{"compound": "tantalum molybdenum nitride TaMoN", "space_group": "P4/nmm, No. 129", "system": "Li_Mo, 25% Li doping", "method": "WC", "density of states within about 0.4 eV of the Fermi level [states/eV per atom]": 0.420}
{"compound": "intermetallic Mn2Hg5", "system": "(100)-oriented film, roughly 10 angstroms thick", "method": "HSE06", "work function [eV]": 4.03}